Simulation summary

(11-20)-oriented ZrAuIn surface [No. 194], 9.6 Å thick layer by BLYP => density of states within about 0.2 eV of the Fermi level 0.654 states/eV per atom
(010)-oriented Ti$_{2}$VSi$_{2}$Ge surface [No. 65], 10.7 Å thick layer by r²SCAN+rVV10 => density of states within about 0.2 eV of the Fermi level 0.563 states/eV per atom
Pu2Ni2Sn [P4/mbm] by DFT-PBEsol (remark: not the ground state) => density of states within about 0.2 eV of the Fermi level 3.093 states/eV per atom, spin polarisation near the Fermi level 83.21 %, largest spin moment on one atom 4.632 μB
(311)-oriented fluorite-type PtSn$_{2}$ surface [No. 225], 5.8 Å thick layer by DFT-PBEsol => density of states within about 0.2 eV of the Fermi level 0.460 states/eV per atom
(10-10)-oriented Hf$_{3}$Co$_{2}$Au$_{3}$ surface [No. 189], 18.0 Å thick layer by N12 => density of states within about 0.2 eV of the Fermi level 0.626 states/eV per atom
NbPd8, (100) film, about 8 Å thick ({110} on the underlying cubic axes), with Ni for the outermost Pd by DFT-HSE06 => density of states within about 0.2 eV of the Fermi level 0.291 states/eV per atom, spin polarisation near the Fermi level 6.39 %, largest spin moment on one atom 1.354 μB
(11-20)-oriented TiTaCN surface [No. 160], 4.6 Å thick layer by optB88-vdW => density of states within about 0.2 eV of the Fermi level 0.511 states/eV per atom
(110)-oriented Nb$_{8}$Mo surface [No. 139], 13.8 Å thick layer by DFT-r2SCAN => density of states within about 0.2 eV of the Fermi level 1.250 states/eV per atom